compound & space group & case & functional & remark & result \\
\hline
(001)-oriented FePd$_2$Ni$_6$ surface & C2/m, No. 12 & 10.8 Å thick & vdW-DF-cx & - & magnetic moment per atom 0.83 μ_B/atom \\
W$_3$Se$_2$Te$_4$ & P$\bar{6}$m2, No. 187 & antimony replacing selenium (Sb$_{\mathrm{Se}}$), 1/8 substitution & MACE-MPA-0 (machine-learned potential) & doubtful: it includes the strain energy of another functional's geometry & energy of substitution 1.82 eV \\
Hf$_2$WTiC$_4$ & R3m, No. 160 & selenium replacing carbon (Se$_{\mathrm{C}}$) (next to 3 Hf and 3 W), 1/16 substitution & DFT (PBEsol) & - & density of states within about 0.4 eV of the Fermi energy 0.228 states/eV per atom \\
Ru4Co & - & (0001) film, about 11 Å thick ({111} on the underlying cubic axes), with Fe for the outermost Ru & DFT (PBEsol) & doubtful & magnetic moment per atom 1.18 μ_B/atom \\
Rb$_2$FeH$_4$ & I4/mmm, No. 139 & - & DFT-LDA & - & mean atomic volume 18.9 Å^3/atom \\
(11$\bar{2}$0)-oriented lithium hexafluorozirconate surface & P$\bar{3}$1m, No. 162 & 10.0 Å thick & HSE06 hybrid DFT & - & EA 1.66 eV \\
Mg$_2$YAg & Cmcm, No. 63 & neutral magnesium vacancy (V$_{\mathrm{Mg}}$), 32-atom cell, μ$_i$ = μ$_i$(pure element) & r2SCAN meta-GGA & - & E$_{form}$ 1.56 eV \\
(010)-oriented SnGe$_3$ surface & Imm2, No. 44 & d$_{slab}$ = 6.8 Å, hydrogen termination & HISS & doubtful: this k-mesh is coarse for a metal & ionization potential 4.87 eV \\
Y$_3$ZnGa$_3$Ge$_2$ & P$\bar{6}$2m, No. 189 & - & HSE06 hybrid DFT & doubtful: it includes the strain energy of another functional's geometry & E$_f$ -0.70 eV/atom \\
SnSi$_4$C & P3m1, No. 156 & nitrogen replacing carbon (N$_{\mathrm{C}}$), 1/4 substitution & r2SCAN meta-GGA & - & a 3.761 angstrom; cell length c 9.191 angstrom; average nearest-neighbor distance at the doped site 1.824 angstrom; relative change in mean atomic volume 0.102 % \\
(110)-oriented HfZr$_2$NbN$_4$ surface & P4/mmm, No. 123 & 4.5 Å thick & PET-OMat-S (machine-learned potential) & - & surface energy 1.10 J m-2 \\
Zr$_3$NbCu$_2$ & P4/mmm, No. 123 & - & r2SCAN meta-GGA & doubtful: the k-mesh, or the interpolation on it, may be too coarse & a 3.294 angstrom; cell length c 10.16 angstrom \\
K$_6$O$_2$Se & P$\bar{3}$1m, No. 162 & - & HISS+SOC & - & CBM effective mass 0.44 m_0 \\
K$_3$YB$_2$O$_6$ & Pnnm, No. 58 & sulfur replacing oxygen (S$_{\mathrm{O}}$) (site 2 of 2), 1/24 substitution & r2SCAN meta-GGA & - & energy of substitution 3.26 eV \\
Pd$_9$Te$_{16}$N$_2$ & C2/m, No. 12 & pair in the close arrangement & DFT (PBEsol) & - & density of states within about 0.4 eV of the Fermi energy 0.495 states/eV per atom; defect–defect interaction energy (negative if attractive) -0.472 eV \\
2H-ScCuO$_2$ & P6$_3$/mmc, No. 194 & niobium replacing copper (Nb$_{\mathrm{Cu}}$), 1/8 substitution & r2SCAN meta-GGA & - & net spin magnetisation per cell 2 μ_B \\